First-principles data

harmonic transition-state theory on optB88-vdW//rev-vdW-DF2 run on surface step MoCl2* + H* → MoCl* + HCl* on the (321) face of molybdenum (remark: the same calculation in rev-vdW-DF2 missed its lab check on barriers; the barrier may be far too high, as the path may not begin at the reactant's lowest pose; probably too high; only an estimate, as no saddle converged) finished: log10 of the site-normalized forward rate constant in s⁻¹ at unit coverages, 200 °C = -14.4, log10 of the site-normalized forward rate constant in s⁻¹ at unit coverages, 300 °C = -9.2, log10 of the site-normalized forward rate constant in s⁻¹ at unit coverages, 400 °C = -5.5, log10 of the backward rate constant in site⁻¹ s⁻¹ at 300 °C and unit coverages = 11.5
harmonic transition-state theory on RPBE//rev-vdW-DF2 run on surface reaction cyclo[C(CHCH)CHCHCHCHCH](ads) → cyclo[C(CHCH)CCHCHCHCH](ads) + H(ads) on Ru(10-15) finished: log10 k_fwd (s⁻¹) at 200 °C = 4.5, log10 k_fwd (s⁻¹) at 300 °C = 6.1, log10 k_fwd (s⁻¹) at 400 °C = 7.2, log10 of the backward rate constant in site⁻¹ s⁻¹ at 300 °C and unit coverages = 6.4